- aluminum telluride (Al2Te3) [Imm2]: DFT (r2SCAN) bulk modulus 26 GPa
- Cd3BAsO3 [P6_3/mmc]: SevenNet-l3i5 (machine-learned potential) bulk modulus 68 GPa
- Mg6SSe2Te3 [Pm]: DFT (PBEsol) bulk modulus 42 GPa
- Pd5PtCu2 [I4/mmm]: EAM (force field) bulk modulus 178 GPa